First-principles data

Formula, Symmetry, Theory, Remark, Result
MnMgGe, No. 189, r2SCAN, -, ρ 4.87 g/cc; energy above the convex hull of competing phases 64 meV atom⁻¹; cohesive energy 3.18 eV per atom; DOS at the Fermi level 0.41 per eV per atom
MoZnHgO4, No. 216, r2SCAN, -, ρ 4.60 g/cc; energy above the convex hull of competing phases 51 meV atom⁻¹; cohesive energy 4.35 eV per atom
Nd2Au2Bi, P4/mbm, PBE, 4f moments left out, total magnetic moment per atom 0.0 μB per atom
Fe2PdCl8, C2/m, r2SCAN+U+rVV10, -, ρ 2.91 g/cc; energy above the convex hull of competing phases 75 meV atom⁻¹
Ra2AgO4, I4/mmm, r2SCAN, -, ρ 8.63 g/cc; energy above the convex hull of competing phases 42 meV atom⁻¹; cohesive energy 4.11 eV per atom; DOS at the Fermi level 0.12 per eV per atom
Mo2MnO4, No. 10, r2SCAN+U, -, highest magnetic moment on any atom 4.15 μB; net magnetization 0.00 T; E(lowest non-FM order) − E(FM) -176 meV per magnetic atom
Mg3CoO4, I4/mmm, r2SCAN+U, -, E_f -2.6 eV per atom
Pt2Mo-type Ni2V, -, r2SCAN, -, ρ 8.39 g/cc; energy above the convex hull of competing phases -10 meV atom⁻¹; cohesive energy 4.88 eV per atom; DOS at the Fermi level 0.82 per eV per atom
U9Ge2C8, No. 139, PBE, -, cell volume per atom 16 Å³/atom
Sr2MnFeO6, Cc, r2SCAN+U, -, total magnetic moment per atom 0.0 μB per atom
AlCr(BO3)2, R-3, PBE, -, K0 197 GPa
NaCuO, P4/mmm, HSE06, -, computed minimum direct band gap 2.77 eV